In5P3Sb2 [Imm2], +3% biaxial strain in the (001) plane | DFT (PBEsol) | atomic volume 29.4 Å³ per atom
Ti5Cu3Ru2 [P3m1] | PET-OMat-S (machine-learned potential) | atomic volume 15.2 Å³ per atom
Sr2BaPBi [P4/mmm] | r2SCAN meta-GGA | atomic volume 40.7 Å³ per atom
iridium mononitride [F-43m] | HSE06 hybrid DFT | atomic volume 12.1 Å³ per atom
HfTaC2 [R-3m], -1% biaxial strain in the (10-10) plane | r2SCAN meta-GGA | atomic volume 11.5 Å³ per atom
MgGa2SnN4 [Pmm2], -1.2% uniaxial strain along [010] | DFT (PBEsol) | atomic volume 12.6 Å³ per atom
MoAgCl6 [R-3], -1% uniaxial strain along [1-100] | PET-OMat-S (machine-learned potential) | atomic volume 25.2 Å³ per atom
Ge2Sn7C3 [Cm] | r2SCAN meta-GGA | atomic volume 22.3 Å³ per atom
CrCu3 [Pmmn] | DFT (PBEsol) | atomic volume 12.1 Å³ per atom
ordered Mg0.4Zn0.6S [Imm2], -1% uniaxial strain along [010] | HSE06 hybrid DFT | atomic volume 20.9 Å³ per atom
HfFeBC [P4/nmm] | GAM (remark: not the ground state; doubtful) | atomic volume 10.3 Å³ per atom
MgMoF6 [P-31c] | DFT (PBEsol) | atomic volume 13.0 Å³ per atom